bare anatase TiO2(101), reaction TiCl4 → TiCl3* + Cl* (dissociative adsorption), periodic cell with a 1.16 nm² cross section; r2SCAN+rVV10 (remark: so low a frequency is only rough); lower bound on the magnitude of the TS imaginary frequency 109 cm-1
bare W(110), reaction Ta(NMe2)5 → Ta(NMe2)4* + NMe2* (dissociative adsorption), 1.13 nm² cell; r2SCAN+rVV10 (remark: not checked against measurements); reaction energy at the most stable site found, from separated reactants to product -4.71 eV
bare (0001)-oriented ruthenium surface, C atom (bonded to H, 2 C and Ru; one of 5 alike) of intact adsorbed Ru(EtCp)2, surface concentration Γ = 0.99 nm⁻²; r2SCAN ΔSCF on r2SCAN+rVV10 geometries (remark: not checked against measurements; at best metastable, as a reacted form is lower; the hole is probably overscreened in this small cell; a charge-transfer final state, so the main line may lie higher); core-level C 1s binding-energy shift (relative to C bonded to H, 2 C and Ru in gaseous Ru(EtCp)2, a mean over 5 such atoms, after adding the adsorbate-free surface's work function) 0.52 eV; final-state (screening) part of the C 1s shift (relative to C bonded to H, 2 C and Ru in gaseous Ru(EtCp)2, a mean over 5 such atoms, after adding the adsorbate-free surface's work function) -1.58 eV
layered hexagonal (held flat) AlN with Be on 18.8% of the cation sites and compensating vacancies on 6.25% of the N sites, stress-free, one quasi-random Al39Be9N45 cell; DFT (PBEsol) (remark: not checked against measurements); unit-cell edge length a 3.276 angstrom; c 4.083 angstrom